First-principles data

We ran r²SCAN on La3Al5O12 garnet and found that its average volume per atom is 12 Å3/atom.

We ran r²SCAN on the strontium yttrium plutonium oxide SrYPuO6 (P-31c) and found that its average volume per atom is 16 Å3/atom.